Computed values

SrNiCuGe (R3m); DFT-r2SCAN; stiffness coefficient c11: 175 GPa; stiffness coefficient c12: 66.2 GPa; stiffness coefficient c13: 23.6 GPa; stiffness coefficient c33: 111 GPa; stiffness coefficient c44: 14.3 GPa; stiffness coefficient c14: 0.6 GPa
CuInF5 (C2/c); DFT-r2SCAN; stiffness coefficient c44: 30.6 GPa; stiffness coefficient c55: 63.8 GPa; stiffness coefficient c66: 20.8 GPa; stiffness coefficient c15: 58.6 GPa; stiffness coefficient c25: -23.8 GPa; stiffness coefficient c35: -15.9 GPa
CaLaPdGa (Amm2); DFT-r2SCAN; stiffness coefficient c44: 14.4 GPa; stiffness coefficient c55: 22.9 GPa; stiffness coefficient c66: 19.1 GPa
Sc2RhZn3 (R-3m); DFT-r2SCAN; stiffness coefficient c11: 173 GPa; stiffness coefficient c12: 87.8 GPa; stiffness coefficient c13: 81.0 GPa; stiffness coefficient c33: 199 GPa; stiffness coefficient c44: 68.1 GPa; stiffness coefficient c14: 11.6 GPa